## diffusion of the Ru vacancy along the Σ5 (310)[001] symmetric tilt grain boundary in CsCl-type RuAl
RPBE results
remark: not checked against measurements
segregation energy relative to the same defect in bulk RuAl (negative = favourable): -0.85 eV